Q: What does r2SCAN give for Y2ScCu3 (space group P4/mmm)?
A: The interband ε<sub>2</sub> at 0.5 eV is 62, the interband ε<sub>2</sub> at 0.75 eV is 54, the interband ε<sub>2</sub> at 1 eV is 27, the interband ε<sub>2</sub> at 1.25 eV is 12, the interband ε<sub>2</sub> at 1.5 eV is 7.2 and the interband ε<sub>2</sub> at 2 eV is 6.3.

Q: What does r2SCAN give for ScHf<sub>2</sub>Zr (space group Imm2, orthorhombic)?
A: The interband ε<sub>2</sub> at 0.5 eV is 54, the interband ε<sub>2</sub> at 0.75 eV is 50, the interband ε<sub>2</sub> at 1 eV is 38, the interband ε<sub>2</sub> at 1.25 eV is 27, the interband ε<sub>2</sub> at 1.5 eV is 23 and the interband ε<sub>2</sub> at 2 eV is 24.